Relaxed structures from a DFT study of interstitial H near the interface of Al2O3 on In0.5Ga0.5As(110)

They can include metastable forms and reference structures, such as a clean host or a free molecule. Learned potentials proposed many of the starting structures, and made any amorphous part.

A periodic cell (Al120As108Ga60H9In48O180, charge -1), relaxed in HSE06:
525
Lattice="11.849 12.4576 0 -11.849 12.4576 0 0.4713 -0.3127 30.4117" pbc="T T T"
As 1.685 4.124 0.112
As 1.648 16.605 0.149
As -4.494 8.272 0.171
As 1.618 8.252 0.187
As 7.355 8.26 0.168
As 1.627 20.714 0.185
As -10.174 12.499 0.284
As 1.63 12.462 0.311
As -4.038 16.595 0.429
As 7.809 16.604 0.432
Ga 3.092 6.207 0.477
Ga 3.091 18.673 0.489
Ga -2.788 14.36 0.65
Ga -2.959 6.468 0.663
Ga -2.917 10.043 0.72
Ga 8.938 10.015 0.726
Ga 9.07 14.371 0.66
Ga -2.963 18.903 0.661
Ga -9.119 10.333 0.815
Ga 2.721 10.314 0.831
As -4.126 12.288 0.823
As 7.75 12.282 0.83
Ga -8.986 14.594 0.927
Ga 2.756 14.575 0.881
H -3.333 12.293 2.116
H 8.574 12.293 2.104
In 0.236 4.155 2.301
In 0.267 8.235 2.436
In -11.678 12.372 2.437
In 0.215 16.6 2.355
In 0.274 20.693 2.433
As -1.411 6.21 2.549
In -5.79 8.242 2.458
In 6.062 8.218 2.456
In 0.158 12.377 2.489
In -5.79 16.552 2.464
In 6.112 16.643 2.498
As -1.345 2.051 2.625
As 4.459 6.176 2.555
As -7.421 10.293 2.585
As -1.403 10.258 2.633
As 4.41 10.27 2.606
As -1.366 14.503 2.628
As 4.465 14.588 2.627
As 4.442 18.647 2.577
As -1.409 18.673 2.553
As -1.398 22.715 2.629
In 5.845 12.407 2.69
In -6.074 12.506 2.669
As -7.501 14.623 2.82
As 1.666 4.217 4.524
Ga -2.81 6.202 4.636
Ga 3.135 6.189 4.622
As 1.735 8.247 4.613
As -4.219 8.256 4.577
As 7.631 8.253 4.576
Ga -2.866 10.338 4.647
As -10.158 12.299 4.572
As -4.268 12.414 4.631
As 1.721 12.412 4.615
Ga -2.866 14.487 4.645
Ga 9 14.486 4.645
As -4.2 16.578 4.577
As 1.688 16.577 4.572
As 7.661 16.578 4.608
Ga -2.821 18.646 4.624
As 1.735 20.663 4.613
Ga -8.766 10.277 4.662
Ga 3.067 10.324 4.689
Ga 9 10.32 4.658
As 7.601 12.409 4.657
Ga 3.063 14.517 4.694
Ga 3.122 18.607 4.653
Ga -9.259 14.504 5.31
H 1.543 2.043 6.58
In 0.132 4.096 6.644
As -1.494 2.026 6.708
As -1.485 6.176 6.724
As 4.455 6.173 6.713
In 0.102 8.248 6.662
In 6.054 8.239 6.679
In -5.794 8.251 6.681
As -7.386 10.328 6.713
As -1.48 10.342 6.699
As 4.471 10.332 6.717
In -11.709 12.425 6.672
In 0.118 12.417 6.688
As -1.484 14.485 6.709
In -5.769 16.579 6.683
In 0.108 16.564 6.665
In 6.067 16.563 6.702
As -1.48 18.641 6.712
As 4.465 18.628 6.721
In 0.103 20.723 6.662
As -1.486 22.805 6.714
In -5.785 12.402 6.761
In 6.05 12.42 6.768
As -7.329 14.496 6.83
As 4.45 14.497 6.751
As 1.696 8.262 8.748
As 1.696 20.716 8.748
As 1.693 4.115 8.774
Ga -2.844 6.187 8.795
Ga 3.061 6.178 8.763
As 7.642 8.248 8.771
As -4.206 8.261 8.772
Ga -8.777 10.332 8.763
Ga -2.836 10.339 8.774
Ga 3.074 10.329 8.757
Ga 9 10.328 8.769
As -10.135 12.407 8.779
As -4.201 12.412 8.839
As 1.705 12.411 8.775
As 7.64 12.414 8.838
Ga -8.763 14.499 8.837
Ga -2.837 14.488 8.794
Ga 3.063 14.496 8.815
Ga 9.01 14.486 8.785
As -4.203 16.562 8.793
As 1.687 16.564 8.769
As 7.642 16.561 8.798
Ga -2.835 18.634 8.799
Ga 3.062 18.638 8.759
As 4.455 6.174 10.807
In -5.804 8.248 10.845
In 6.045 8.24 10.844
In 0.122 8.262 10.845
As -7.374 10.335 10.794
As -1.486 10.336 10.84
As 4.473 10.332 10.791
As 4.452 18.636 10.805
In 0.121 20.729 10.844
As -1.493 22.799 10.836
In 0.129 -0.046 10.857
As -1.477 2.034 10.869
In 0.131 4.101 10.873
As -1.473 6.178 10.879
In -5.819 12.437 10.907
In 0.121 12.413 10.864
In 6.028 12.43 10.905
As -7.421 14.493 10.939
As -1.481 14.491 10.878
As 4.429 14.493 10.9
In -5.809 16.552 10.87
In 0.124 16.555 10.879
In 6.038 16.558 10.87
As -1.467 18.639 10.881
Ga -2.939 10.357 12.848
Ga 8.909 10.358 12.845
As 1.754 4.098 12.95
Ga -2.859 6.178 12.943
Ga 3.104 6.176 12.861
As 1.749 8.264 12.897
Ga -8.695 10.336 12.863
Ga 3.154 10.328 12.861
As -10.109 12.381 12.938
As 1.743 12.377 12.933
Ga -2.874 14.492 12.943
Ga 8.98 14.492 12.932
As 1.756 16.559 12.944
Ga -2.859 18.634 12.944
Ga 3.102 18.643 12.86
As 1.748 20.729 12.896
As -4.247 8.236 12.952
As 7.602 8.236 12.951
As -4.27 12.449 13.014
As 7.578 12.452 13.01
Ga -8.741 14.464 13.035
Ga 3.103 14.464 13.01
As -4.25 16.574 12.984
As 7.598 16.572 12.982
As -1.397 2.062 14.94
In 0.094 8.327 14.927
As -1.583 10.295 14.86
As -7.274 10.401 14.883
As 4.578 10.401 14.877
In -0.004 12.351 14.88
In 11.843 12.352 14.881
As -1.394 14.518 14.941
In 0.092 20.789 14.926
As -1.587 22.755 14.86
In 0.187 4.113 15.031
As -1.424 6.18 14.987
As 4.37 6.172 14.978
In -5.852 8.224 15.041
In 5.998 8.221 15.039
In 0.189 16.571 15.028
As -1.421 18.639 14.985
As 4.37 18.631 14.976
As 4.449 14.462 15.15
In -5.863 16.552 15.079
In 5.985 16.552 15.075
As -7.399 14.462 15.17
In -5.614 12.458 15.313
In 6.236 12.46 15.309
Ga 2.604 6.449 16.699
Ga -8.839 10.299 16.74
Ga 3.016 10.298 16.736
Ga 2.604 18.908 16.697
Ga -2.915 10.281 16.937
Ga 8.932 10.283 16.936
As -10.237 12.366 16.928
As 1.618 12.366 16.922
As -3.965 16.343 16.945
As 7.881 16.344 16.944
Ga -2.841 6.06 16.999
Ga -9.05 14.487 17.033
Ga 2.802 14.487 17.023
Ga -2.84 18.517 16.996
As 1.367 8.48 17.138
As 1.363 20.936 17.139
As -4.284 8.093 17.175
As 7.565 8.094 17.173
Ga -2.332 14.305 17.221
Ga 9.514 14.309 17.22
As 1.473 4.25 17.329
As 1.476 16.707 17.324
As -4.029 12.465 17.444
As 7.818 12.467 17.443
H -7.895 10.393 18.014
H 3.962 10.396 18.008
H -4.735 16.45 18.242
H 7.111 16.451 18.242
O 3.579 6.629 18.336
O -1.518 9.968 18.301
O 3.579 19.088 18.335
O -1.52 22.427 18.302
O -1.103 2.776 18.437
O -1.099 15.234 18.434
O -1.897 5.526 18.848
O -1.896 17.984 18.845
O -8.458 13.904 18.909
O 3.394 13.905 18.902
Al -0.56 16.841 19.048
Al -0.562 4.383 19.051
O -1.389 12.896 19.083
O 10.456 12.896 19.09
O -6.87 16.511 19.149
O 4.981 16.512 19.148
Al -0.861 11.315 19.224
Al 10.987 11.316 19.225
Al -9.754 12.589 19.296
Al 2.098 12.589 19.29
Al 3.791 5.276 19.412
Al 3.792 17.735 19.41
Al 3.862 7.841 19.578
Al -4.81 8.435 19.626
Al 7.039 8.435 19.624
O -6.686 9.02 19.589
O 5.164 9.019 19.587
Al 3.862 20.3 19.578
Al -2.111 9.089 19.739
O -3.801 9.862 19.697
O 8.047 9.862 19.698
O 0.8 11.16 19.735
Al -2.112 21.547 19.739
O 0.798 23.617 19.739
O -3.089 7.647 19.882
O -3.09 20.105 19.878
Al -0.704 1.789 19.956
Al -0.7 14.246 19.95
Al -7.833 15.131 20.004
Al 4.018 15.131 19.999
O -5.582 11.556 20.079
O 6.268 11.557 20.076
O 2.779 4.075 20.24
O 2.78 16.533 20.237
O 1.095 1.35 20.275
Al -2.85 6.013 20.258
Al -6.994 10.605 20.343
Al 4.857 10.605 20.338
O -8.648 11.273 20.262
O 3.202 11.273 20.257
O 1.098 13.807 20.27
Al -2.851 18.471 20.253
O 0.734 5.711 20.441
O 2.303 8.362 20.353
O -5.918 14.746 20.428
O 5.934 14.747 20.425
Al -5.616 16.463 20.409
Al 6.234 16.464 20.41
O 0.735 18.169 20.437
O 2.302 20.82 20.353
O -4.503 5.371 20.543
O 4.524 6.494 20.523
Al 1.894 10.099 20.545
O -4.504 17.828 20.54
O 4.525 18.952 20.522
Al 1.893 22.557 20.549
O -0.921 3.591 20.715
O -0.563 8.522 20.681
O -0.918 16.049 20.711
O -0.564 20.98 20.681
O -1.779 10.71 20.78
O 10.068 10.71 20.781
Al -3.751 11.186 20.775
Al 8.1 11.187 20.776
Al -5.538 13.121 20.774
Al 6.314 13.122 20.771
Al 0.798 7.391 20.918
Al 0.797 19.849 20.915
O -3.809 12.968 21.125
O 8.041 12.968 21.128
O -5.155 7.938 21.399
O 6.694 7.937 21.397
Al 1.663 4.612 21.499
Al 1.663 17.071 21.496
Al 5.932 6.313 21.611
Al 5.932 18.771 21.611
O -1.181 13.653 21.7
O 10.666 13.655 21.708
O -8.312 14.593 21.685
O 3.541 14.592 21.681
Al 1.843 1.781 21.801
Al 1.847 14.238 21.795
O -2.015 5.914 21.874
O -6.409 16.955 21.923
O 5.439 16.955 21.923
O -2.016 18.373 21.868
Al -0.665 9.928 21.984
Al -0.666 22.387 21.985
O -6.877 10.175 22.115
O 4.974 10.176 22.11
O -6.623 12.857 22.082
O 5.233 12.86 22.082
Al -1.625 4.18 22.24
O 1.192 9.947 22.16
Al -2.837 13.855 22.237
Al 9.009 13.855 22.244
Al -1.627 16.639 22.233
O 1.191 22.404 22.163
O -4.095 10.471 22.404
O 7.753 10.472 22.404
O 1.129 3.198 22.523
O 1.131 15.655 22.518
Al -5.399 9.246 22.555
Al 6.45 9.246 22.553
O -3.102 15.588 22.606
O 8.746 15.588 22.614
O 2.621 5.429 22.731
O 0.574 7.078 22.729
O 2.621 17.886 22.729
O 0.573 19.536 22.726
Al -1.214 7.136 23.009
O -10.442 12.955 22.969
O 1.41 12.955 22.965
Al -7.037 14.416 23.002
Al 4.815 14.417 23.002
Al -1.216 19.596 23.003
Al -0.386 12.869 23.063
Al 11.461 12.87 23.07
O 5.19 6.583 23.178
O -1.424 8.864 23.193
Al -7.1 11.596 23.247
Al 4.753 11.596 23.243
O 5.189 19.041 23.177
O -1.427 21.323 23.191
Al 4.317 5.019 23.345
O -0.806 11.228 23.298
O 11.04 11.229 23.3
Al 4.316 17.477 23.344
O -0.718 4.369 23.73
Al 1.964 9.655 23.726
O -2.903 12.881 23.713
O 8.942 12.881 23.721
O -0.717 16.831 23.72
Al 1.962 22.114 23.731
O 2.889 8.173 23.837
O 2.889 20.632 23.838
Al 1.963 6.611 23.926
O -5.402 14.412 23.883
O 6.445 14.412 23.891
Al 1.963 19.07 23.923
Al -3.894 11.378 23.957
Al 7.952 11.377 23.958
O -7.575 15.864 24.05
O 4.273 15.864 24.049
O -8.653 10.894 24.144
O 3.202 10.89 24.139
Al -4.253 15.743 24.108
Al 7.594 15.742 24.116
O -5.717 8.719 24.185
O 6.131 8.721 24.183
O -5.593 11.68 24.184
O 6.253 11.678 24.189
O -7.765 13.181 24.165
O 4.085 13.181 24.163
Al 0.468 2.982 24.312
Al 0.466 15.442 24.3
O -0.67 1.547 24.382
Al 4.522 7.639 24.408
O -0.668 14.006 24.373
Al 4.523 20.097 24.408
Al -9.51 13.01 24.496
Al 2.341 13.016 24.49
O -1.724 6.693 24.626
Al -1.131 10.03 24.601
O -4.914 17.199 24.649
O -1.726 19.152 24.62
Al -1.134 22.486 24.602
O 6.931 17.197 24.657
O 3.592 6.019 24.914
O 0.695 9.677 24.916
O 3.593 18.475 24.913
O 0.691 22.13 24.918
O 2.063 2.229 24.958
O -2.981 10.268 24.956
O 8.864 10.266 24.956
O 2.061 14.69 24.957
Al -2.344 13.726 25.227
Al 9.503 13.727 25.235
Al -0.611 5.322 25.271
Al -5.849 13.113 25.27
Al 5.994 13.109 25.278
O -3.03 15.362 25.346
Al -0.614 17.783 25.262
O 0.904 6.389 25.396
O 8.816 15.362 25.355
O 0.904 18.846 25.393
Al -8.158 15.237 25.582
Al 3.69 15.24 25.582
O 0.25 3.831 25.87
Al -5.298 8.491 25.902
Al 6.552 8.494 25.899
O -4.127 12.912 25.948
O 0.244 16.29 25.857
Al -8.53 11.039 25.991
Al 3.322 11.032 25.98
O -9.813 12.251 26.048
O 2.05 12.256 26.044
O 7.714 12.913 25.958
O -4.325 6.997 26.071
O -7.029 8.157 26.126
O 4.82 8.164 26.125
O -4.324 19.457 26.065
Al -2.575 7.016 26.156
Al -2.575 19.477 26.151
O -6.91 11.456 26.291
O 4.934 11.467 26.3
O -6.828 14.255 26.33
O 5.01 14.253 26.337
Al -4.997 17.755 26.279
Al 6.849 17.753 26.286
O -1.076 10.309 26.372
O -1.079 22.77 26.371
Al 3.777 5.603 26.645
Al 3.776 18.063 26.644
O 2.991 3.979 26.741
O 2.988 16.439 26.739
O -1.657 5.63 26.76
O 2.523 9.708 26.821
Al 0.654 9.942 26.771
Al -2.864 10.087 26.78
Al 8.983 10.089 26.782
O -1.652 18.094 26.755
O 2.521 22.165 26.822
Al 0.651 22.402 26.772
O -4.711 9.805 26.914
O 7.135 9.808 26.914
O -1.763 13.862 26.874
O 10.079 13.862 26.884
O 5.372 5.427 27.059
Al 1.179 6.813 27.144
Al -2.865 15.498 27.148
O 5.368 17.879 27.066
Al 1.177 19.271 27.141
Al 8.981 15.496 27.159
Al 1.325 3.661 27.279
O -2.397 8.359 27.274
Al 1.318 16.12 27.259
O -2.399 20.818 27.273
O 2.897 6.96 27.429
O 2.895 19.417 27.429
Al 3.736 8.561 27.513
O -4.117 16.755 27.474
O 7.726 16.751 27.483
Al 3.735 21.019 27.512
O 0.3 8.272 27.579
O 0.297 20.729 27.577
Al -6.088 10.727 27.677
Al 5.759 10.727 27.68
Al -3.922 12.79 27.713
Al 7.923 12.79 27.722
O 0.943 1.96 27.826
Al 1.758 12.768 27.835
O 0.944 14.425 27.819
O 0.736 5.271 27.95
Al -10.089 12.76 27.86
O 0.738 17.724 27.945
O 0.5 11.447 27.956
O -2.774 11.458 27.966
O 9.071 11.456 27.972
O 0.494 23.898 27.965
Al -6.879 13.659 28.074
Al 4.962 13.656 28.082
Al -0.764 1.842 28.243
O -8.435 12.975 28.205
O 3.399 12.989 28.238
Al -0.765 14.302 28.237
O -1.446 3.495 28.312
Al -0.997 5.199 28.349
O -5.559 12.325 28.281
O 6.285 12.324 28.291
O -3.806 14.437 28.26
O 8.038 14.436 28.273
O -1.443 15.953 28.3
Al -0.997 17.657 28.344
O -7.105 9.576 28.463
O 4.742 9.577 28.466
Al -1.186 8.247 28.617
Al -1.188 20.702 28.615
Al -1.127 11.473 28.777
Al 10.717 11.469 28.784
Al -4.891 15.766 28.849
Al 6.95 15.764 28.857
O -6.414 15.023 29.005
O 5.43 15.015 29.021
O -1.343 6.599 29.34
O -1.342 19.055 29.337
O -1.272 9.807 29.477
O -1.151 13.153 29.489
O 10.692 13.152 29.496
O -1.275 22.259 29.48
H 4.634 5.939 29.731
H 4.635 18.36 29.747
